We ran r2SCAN meta-GGA on Zr3GeO(100) (space group Cmcm, #63) (7.0 Å thick layer) and found that its calculated band gap is 0.00 eV.

We ran HISS on AgScF4 (space group P2_1/c, #14) and found that its calculated band gap is 5.16 eV.